compound, space group, method, remark, highest Γ-point phonon frequency [1/cm]
ScIn2Ga3N6, P31m, MACE-MPA-0 (machine-learned potential), without LO-TO splitting, 641
TiRuPtAl, P4mm, GGA-PBEsol, without LO-TO splitting, 390
NbTaS5, I4mm, MACE-MPA-0 (machine-learned potential), without LO-TO splitting, 473
Al2Mo4CN, P-3m1, SevenNet-l3i5 (machine-learned potential), without LO-TO splitting, 568